First-principles data

Ag₄Te₁₁SI₄ in P1, dopants close together | r2SCAN meta-GGA (remark: doubtful: the reference from which the result counts may be unsound) | pair interaction energy (negative = attractive): -0.028 eV
NaSc₇C₆ in P1, dopants close together | MS1 (remark: doubtful: it includes the strain energy of another functional's geometry) | pair interaction energy (negative = attractive): 0.203 eV
In₆Al₅GeP₁₀Sb₂ in Cm, distant dopant pair | r2SCAN meta-GGA (remark: doubtful: the reference from which the result counts may be unsound) | pair interaction energy (negative = attractive): 0.179 eV
Ga₁₁GeSe₆S₆ in P3, middle impurity pair | rVV10 | pair interaction energy (negative = attractive): -0.774 eV
VIn7Se8 in Cm, far pair | DFT-LDA (remark: doubtful: it includes the strain energy of another functional's geometry) | pair interaction energy (negative = attractive): -0.099 eV
HfW2MoSi7As in Amm2, middle pair | DFT (PBEsol) (remark: doubtful: the reference from which the result counts may be unsound) | pair interaction energy (negative = attractive): 0.054 eV
Sc9NbGe6 in P1, middle pair | HSE12s (remark: doubtful: it includes the strain energy of another functional's geometry) | pair interaction energy (negative = attractive): 0.028 eV
Sn2Ge2AsO7 in Cm, middle pair | SevenNet-l3i5 (machine-learned potential) | pair interaction energy (negative = attractive): -2.514 eV
Mn₆Cu₅AuGa₆ in C2/m, dopants close together | MACE-MPA-0 (machine-learned potential) | pair interaction energy (negative = attractive): -0.074 eV
Zn₈BS₉ in R3m, distant dopant pair | r2SCAN meta-GGA (remark: doubtful) | pair interaction energy (negative = attractive): -0.253 eV
TlPb₅Sn₂S₄Se₄ in P1, dopants close together | DFT (PBEsol) | pair interaction energy (negative = attractive): -0.012 eV
In₄Ga₂B₂As₇N in Cm, distant dopant pair | HSE06 hybrid DFT (remark: doubtful: it includes the strain energy of another functional's geometry) | pair interaction energy (negative = attractive): -0.128 eV